Calculated properties

When the reaction O-[C4H12NSi]* + Ru(acac)3 → O-Ru(acac)2* + [C4H12NSi]acac (Ru(acac)3 = tris(acetylacetonato)ruthenium) at a full inhibitor layer of bis(dimethylamino)dimethylsilane (bound by SiMe2(NMe2)2 + H* → SiC4H12N* + C2H7N; 0.7 per nm²) on methylated amorphous SiO2 with 2.8 × 10¹⁴ Si-CH3/cm² and 1.4 × 10¹⁴ OH/cm² (SiOCH model) (in-plane cell area 1.45 nm², pressure of the gas 10 Pa) is calculated with transition-state theory on r²SCAN+rVV10 (remark: not checked against measurements; a higher saddle may lie on the way; crowded by its periodic images; one patch of a glass that a learned potential made; the slab may have a lower form; with estimated vibrations), the log10(r_net / s⁻¹) per site at 150 °C, competing reactions neglected is -36.2, the log10(r_net / s⁻¹) per site at 250 °C, competing reactions neglected is -30.2 and the log10(r_net / s⁻¹) per site at 350 °C, competing reactions neglected is -26.1. We ran HSE06 on a F_i-Au_Si pair in diamond cubic elemental silicon (charge 0, spin 1, about Cs symmetry, nucleus: Si with 4 Si at 2.34 to 2.36 Å, 3.73 Å from the atom with the most spin, mean of 2 alike) (remark: the ground state is unsure) and found that its net spin within the atom's Voronoi cell is 0.040 electrons, its site-projected net spin of s character (PAW sphere) is 0.004 electrons, its p contribution to the site's PAW-sphere spin magnetisation is 0.014 electrons and its integrated d spin density inside the atomic PAW sphere is 0.001 electrons. When methoxo(methyl)bis(methylcyclopentadienyl)hafnium adsorbed on a full inhibitor layer of trimethoxy(propyl)silane (bound by Si(nPr)(OMe)3 → SiC5H13O2* + CH2O* + ½ H2; 2.0 per nm²), less one molecule per cell, on bare W(110) (1.48 nm² cell, gas at 10 Pa) is calculated with transition-state theory on optB88-vdW//r²SCAN+rVV10 (remark: not checked against measurements; the reference layer relaxed to a lower form; with estimated vibrations), the log10 θ_mol,eq (fractional, non-reactive) at 250 °C is -1.0. When an O atom (neighbours Zn at 1.85 Å (which has 3 O), Ga at 1.88 Å (4 O), In at 2.27 Å (6 O); 3.18 Å from the defect) at an O vacancy (charge +1; the missing O was bonded to 1 In, 1 Ga and 2 Zn; nearest metals In at 1.6 Å, Zn at 2.3 Å, Zn at 2.5 Å, Ga at 2.7 Å and Zn at 3.5 Å) in amorphous In-Ga-Zn oxide (In:Ga:Zn = 1:1:2) is calculated with r2SCAN (remark: a learned potential made the glass; this form is never the stable one in HSE06), the spin-up minus spin-down s-electron count in the atomic PAW sphere is 0.002 electrons and the p spin population ρ_p inside the atom's PAW sphere is 0.073 electrons. When a C atom (bonded to H, N and C, and to Mo of the surface; one of 2 alike) of intact adsorbed imidazole on pristine molybdenum (110) substrate (0.89 nm⁻² coverage) is calculated with PBEsol ΔSCF on r²SCAN+rVV10 geometries (remark: not checked against measurements), the core-level C 1s binding-energy shift (relative to C bonded to H, C and N in gaseous imidazole, 1.37 and 1.37 Å from its heavy neighbours, after adding the adsorbate-free surface's work function) is -1.37 eV. We ran ωB97M-V//r²SCAN+rVV10 on the reaction Ru(tmm)(CO)3 → Ru(tmm)(CO)2* + CO (Ru(tmm)(CO)3 = tricarbonyl(trimethylenemethane)ruthenium) at a full inhibitor layer of aniline (bound by aniline + OH* → C6H6N* + H2O; 3.9 per nm²) on amorphous Ta2O5 with 4.7 OH/nm² (surface cell area 1.27 nm²) (remark: not checked against measurements; from a constrained structure, not a true saddle; one patch of a glass that a learned potential made; the slab has a lower form) and found that its transition-state energy relative to the separated reactants is 3.34 eV, its activation energy E_a referenced to the adsorbed state is 3.97 eV and its increase in TS energy caused by the inhibitor, relative to the uninhibited surface, each at its best site is 2.70 eV. When the aqueous equilibrium [Mg(H2O)6]²⁺ + C2H3O2⁻ ⇌ [Mg(C2H3O2)(H2O)5]⁺ + H2O (ligand, in any protonation state: acetate) is calculated with PBE0-D3(BJ)/SMD//B3LYP-D4 with 12 explicit outer waters (remark: the same calculation in ωB97M-V/SMD missed its lab check; the method's mean absolute error on like measurements is 2.2 log units), the common logarithm of the equilibrium binding constant at 25 °C is 2.3. We ran r²SCAN+rVV10//rev-vdW-DF2 on the reaction of adsorbed IrCl with adsorbed H to give adsorbed Ir and adsorbed HCl on the (111) surface of iridium (remark: this method puts whole depositions too far uphill) and found that its ΔE of reaction with adsorbates at infinite separation is 2.21 eV. We ran rev-vdW-DF2//r²SCAN+rVV10 on EtI adsorbed on amorphous Si2N2O with 1.7 NH2, 3.4 OH and 3.4 NH per nm² (undissociated, 0.85 molecules/nm²) (remark: not checked against measurements; one small patch, and a learned potential made the glass; the surface is metastable, as it has a lower form) and found that its E_ads (negative for stable adsorption) is -0.49 eV. We ran HSE06 on polar orthorhombic (Pca21) ZrO2 with Nb on 6.25% of the cation sites and N on 3.12% of the anion sites (stress-free, one quasi-random Zr30Nb2O62N2 cell) (remark: not checked against measurements) and found that its mean high-frequency relative permittivity is 4.86. When a Ga atom (neighbours O at 1.83, 1.86, 1.88 and 1.90 Å; nearest metal Zn at 2.94 Å; 4.5 Å from the defect) at an O vacancy (charge +1; the missing O was bonded to 4 Zn; nearest metals Zn at 1.9 Å, Zn at 2.0 Å, Zn at 2.8 Å, Zn at 2.9 Å and Zn at 3.2 Å) in amorphous indium gallium zinc oxide with an atomic ratio of In:Ga:Zn = 1:3:6 is calculated with r2SCAN (remark: not checked against measurements; a learned potential made the glass; this method's Ga and In couplings were 30 to 70% too small in two measured radicals; the isotropic part lacks core polarization; this form is never the stable one in HSE06), the a_iso for ⁶⁹Ga is 44.1 MHz, the principal value of A(⁶⁹Ga) with the smallest magnitude is 42.7 MHz, the intermediate-magnitude ⁶⁹Ga A-tensor principal component is 43.1 MHz and the largest-magnitude principal value of the ⁶⁹Ga hyperfine tensor is 46.4 MHz. When hcp Ru [P63/mmc] is calculated with PBEsol + Boltzmann transport with electron-phonon scattering, the ρ_a(295 K), phonon-limited is 6.51 μΩ cm, the electron-phonon resistivity at 295 K along [001] is 5.02 μΩ cm, the resistivity due to phonon scattering at T = 295 K (1/σ_avg, with σ averaged over directions) is 5.92 μΩ cm and the electron mean free path λ at 295 K, from the ρλ product and the phonon-limited resistivity is 7.75 nm. We ran r²SCAN+rVV10 on a slab model of the orthorhombic Pca21 Hf0.5Zr0.5O2 (101) surface (free-standing, 16 cation layers) (c-axis polarization, alternating hafnium and zirconium planes, uncovered surfaces) (remark: not checked against measurements; it may have no barrier to the lower form; only metastable) and found that its mean Bader charge of the cations in cation layer 1 from the face the polarization points toward is 2.57 e, its mean Bader charge of the cations in cation layer 2 from the face the polarization points toward is 2.65 e, its mean Bader charge of the cations in cation layer 3 from the face the polarization points toward is 2.67 e, its mean Bader charge of the cations in cation layer 4 from the face the polarization points toward is 2.67 e, its mean Bader charge of the cations in cation layer 5 from the face the polarization points toward is 2.67 e and its mean Bader charge of the cations in cation layer 6 from the face the polarization points toward is 2.67 e. We ran transition-state theory on rev-vdW-DF2//r²SCAN+rVV10 on the reaction Ge-H* + BCl3 → Ge-Cl* + BHCl2 on Ge(100)-2×1:H, with a single H on every dimer atom (in-plane cell area 1.28 nm², pressure of the gas 10 Pa) (remark: this method missed its lab check on sticking probabilities) and found that its k_B T² d ln k/dT for the reaction from the adsorbed state at 250 °C is 0.39 eV, its decadic logarithm of the rate coefficient in s⁻¹ for reaction out of the adsorbed state at 250 °C is 8.9, its log10(k_−1/s⁻¹) for the reverse step at 250 °C is 8.4 and its log10 of the fraction of impinging molecules that react at 250 °C is -5.6. When a perovskite SrHfO3 supercell of 8 formula units with 2 Hf replaced by Nb and 1 Sr removed (most favorable arrangement found, P1 symmetry, no external stress) is calculated with PBEsol (remark: not checked against measurements), the softest optical mode frequency at Γ (39 atoms per cell, LO-TO splitting not included) is 67 cm-1 and the highest Γ-point optical phonon frequency (39-atom cell, without LO-TO splitting) is 841 cm-1. We ran PBEsol on Ca-doped monoclinic Hf0.5Zr0.5O2 (P21/c) with Ca on 3.12% of cation sites and charge-compensating vacancies on 1.56% of O sites (coherent with the (001) plane of the polar phase at +2% biaxial strain, in its own most stable orientation, one SQS supercell (Zr16Hf15CaO63)) (remark: not checked against measurements) and found that its orientationally averaged static dielectric constant, clamped cell is 19.1, its clamped static ε_⊥ with the long axis and the twofold axis in-plane is 21.6, its mean high-frequency relative permittivity is 5.04, its lowest principal static κ at fixed strain is 16.2, its intermediate principal static dielectric constant at constant strain is 19.6 and its highest principal static relative permittivity at constant strain is 21.6. When perovskite (SrTiO3)_8 containing 4 substitutional Ca at Sr positions (one quasi-random cell, (001) film at -2% biaxial strain, space group P42mc) is calculated with r²SCAN+rVV10 (remark: not checked against measurements; the perovskite cell's tilts and polarity may come from its cation order; for one orientation of the dopants), the energy of the strained cell relative to the stress-free cell is 45.1 meV per formula unit. When NaCl-type AlN with 4.17% Mg and 2.08% Ta substitution on the cation sublattice (cell and ions relaxed to zero stress, single Al45Mg2TaN48 SQS cell) is calculated with HSE06 on r²SCAN+rVV10 geometries (remark: not checked against measurements), the VBM relative to wurtzite, aligned at the anions is 0.72 eV and the ΔCBM vs. wurtzite, anion alignment is -0.27 eV. When C_i in zeta-diniobium pentoxide is calculated with HSE06 (remark: a lower state may be missing; the host's gap is unsure; this method missed its lab check), the (4+/3+) charge transition level above the VBM is 3.40 eV, the (4+/3+) charge transition level below the CBM is 0.77 eV, the (3+/0) charge transition level above the VBM is 3.63 eV and the (3+/0) charge transition level below the CBM is 0.54 eV. We ran PBEsol on P21/c Hf0.5Zr0.5O2 co-doped with 3.12% Y and 3.12% Ga on the cation sublattice, charge-compensated by vacancies on 1.56% of O sites (cell and ions relaxed to zero stress, single Hf15Zr15YGaO63 SQS cell) (remark: not checked against measurements) and found that its mean high-frequency relative permittivity is 5.05. We ran transition-state theory with Eckart tunneling on PBE0-D3(BJ)//ωB97X-D3(BJ) on the gas-phase reaction CH3C(O)OH + Si(CH3)(OSiH3)3 → CH4 + Si(OSiH3)3(OC(O)(CH3)) (second reactant: a molecular model of a methyl; surface modeled: a low-k organosilicate) (remark: not checked against measurements) and found that its base-10 logarithm of the limiting high-pressure rate constant k_∞ in cm³ molecule⁻¹ s⁻¹ at 100 °C is -35.6, its base-10 logarithm of the limiting high-pressure rate constant k_∞ in cm³ molecule⁻¹ s⁻¹ at 200 °C is -31.6, its base-10 logarithm of the limiting high-pressure rate constant k_∞ in cm³ molecule⁻¹ s⁻¹ at 300 °C is -29.0 and its base-10 logarithm of the limiting high-pressure rate constant k_∞ in cm³ molecule⁻¹ s⁻¹ at 400 °C is -27.0. We ran r²SCAN-D4//ωB97X-D3(BJ) on the gas-phase dissociative ionization e⁻ + Si(NMe2)3 → Si(NMe2)2 + NMe2⁺ + 2 e⁻ (remark: not checked against measurements; a ground state's spin is unsure; the ion is taken intact, though it has a lower isomer) and found that its thermochemical threshold at 0 K is 10.64 eV. When Te-doped InP (F-43m, 6.25% of P sites substituted, 1.2×10²¹ cm⁻³) (periodic impurity array (q = 0), undoped r2SCAN+rVV10 latt. params., w/o SOC) is calculated with TASK on r²SCAN geometries (remark: not checked against measurements), the impurity scattering potential for electrons (rms matrix element times cell volume) at q = 1.07 Å⁻¹ and 0.81 eV from the conduction band edge is 14 eV Å³. When gas-phase fragmentation of the SnI⁻ anion to Sn⁻ and atomic I is calculated with ωB97M-V//ωB97X-D3(BJ) (remark: not checked against measurements), the fragmentation energy at 0 K is 3.03 eV.